r²SCAN+rVV10 gives HgIn(10-14)/AlGaN2(010) [wurtzite (10-10)] (remark: this method failed a lab check: work of separation) a work of separation (WoS) of 1.34 J/m2.
r²SCAN+rVV10 with HSE06 band edges gives Pnma SrHfO3(001) on F-43m CdTe(110) a valence band offset ΔE_v (positive if lower in CdTe) of -2.44 eV and a conduction band offset ΔE_c (positive if lower in CdTe) of 2.01 eV.
r²SCAN+rVV10 gives NbRu(111)/AlN(10-10), coincidence cell 2 a minimum distance across the interface d_min of 2.08 Å and a dipole-induced potential shift at the interface of 0.428 eV.
r²SCAN+rVV10 gives Cd3Te2Se (space group Cc) a volume of 32.4 Å3/atom.
r²SCAN+rVV10 with HSE06 band edges predicts that a cubic CdSe(110)/Dy2O3(110) junction (remark: 4f levels left out) has a valence band offset ΔE_v (positive if lower in Dy2O3) of 1.10 eV and a conduction band offset ΔE_c (positive if lower in Dy2O3) of -3.00 eV.
r2SCAN meta-GGA predicts that Mg2Pd8P (space group P4/mmm) has a heat of formation of -0.55 eV per atom.
r2SCAN meta-GGA gives ScSi on InAs(110) an interfacial energy of -0.360 J/m2.
r²SCAN+rVV10 with HSE06 band edges predicts that the CaTiO3(100)/W(110) interface has a φ_Bn of 0.134 eV.
HSE06+SOC gives the junction between InAs1−xSbx (x = 0.125) and In0.1875Al0.8125As0.5Sb0.5 (substrate: In0.75Al0.25As(001)) a conduction band offset ΔE_c (positive if lower in InAs0.875Sb0.125) of 1.18 eV, a valence band offset ΔE_v (positive if lower in In0.1875Al0.8125As0.5Sb0.5) of 0.237 eV, a theoretical band gap of InAs0.875Sb0.125 of 0.139 eV and a theoretical band gap of In0.1875Al0.8125As0.5Sb0.5 of 1.55 eV.
r²SCAN+rVV10 gives TiSb2(110)/BAs(110) (remark: this method failed a lab check: work of separation) a work of separation (WoS) of 1.60 J/m2.
r²SCAN+rVV10 with HSE06 band edges predicts that Fm-3m Li2S(110) on P21/c LaVO4(010), fit 2 has a valence band offset ΔE_v (positive if lower in LaVO4) of 2.35 eV and a conduction band offset ΔE_c (positive if lower in LaVO4) of 1.56 eV.
r²SCAN+rVV10 predicts that Li2Se(111)/Ge(111) has a work of separation (WoS) of 0.583 J/m2, a minimum distance across the interface d_min of 2.98 Å and a dipole-induced potential shift at the interface of -1.18 eV.
r²SCAN+rVV10 with HSE06 band edges gives a LiBr(100)/CaP(10-10) junction a valence band offset ΔE_v (positive if lower in CaP) of -3.71 eV and a conduction band offset ΔE_c (positive if lower in CaP) of 1.39 eV.
r²SCAN+rVV10 with HSE06 band edges predicts that a LaOCl(001)/SnSe(010) [Cmcm] junction has a valence band offset ΔE_v (positive if lower in SnSe) of -3.84 eV and a conduction band offset ΔE_c (positive if lower in SnSe) of 1.27 eV.
r2SCAN meta-GGA predicts that TaPtBe (space group Pnma) has a G of 99 GPa and a Young's modulus of 261 GPa.
r²SCAN+rVV10 with HSE06 band edges gives a trigonal La2O3(0001)/SnSe(100) [Pnma] junction, coincidence cell 2 a valence band offset ΔE_v (positive if lower in SnSe) of -2.19 eV and a conduction band offset ΔE_c (positive if lower in SnSe) of 2.10 eV.